Computed values

## ZrRuIrAl (110) surface (space group F-43m), 6.6 Å film
HSEsol results
work function φ: 4.4 eV

## MoPt9In2 (space group P4/mmm), Cu incorporated on the Pt sublattice (site 3 of 4), 1 in 18
HSE06 results
N(E) within ~0.4 eV of E_F: 0.395 states/eV per atom

## MgC2 (magnesium acetylide) (space group P42/mnm), Au incorporated on the Mg sublattice, 1 in 16
HSE06 results
substitution energy: 3.7 eV

## TaSeTe (space group P3m1)
rev-vdW-DF2 results
remark: doubtful: it includes the strain energy of another functional's geometry
E_f: -0.5 eV per atom

## PrAlH6 (11-20) surface (space group R-3m), 15.7 Å film
HSE06 results
total magnetic moment per atom: 0.2 Bohr magnetons per atom

## WAlO4 (space group C2/m), Ge incorporated on the Al sublattice, 1 in 6
DD-RSH-CAM results
computed gap between the highest occupied and lowest unoccupied levels: 1.781 eV
total spin magnetic moment of the cell: 1 μ_B
largest local magnetic moment (spin contribution): 0.280 μ_B

## ZrIr2In (space group P4/mmm), Ta incorporated on the Zr sublattice, 1 in 8
PET-OMAD-S (machine-learned potential) results
substitution energy: 1.4 eV

## Ba5Mg4Ga (101) surface (space group P4/mmm), 8.1 Å film
r2SCAN+SOC results
remark: doubtful: it includes the strain energy of another functional's geometry
specific surface energy: 0.5 J/m²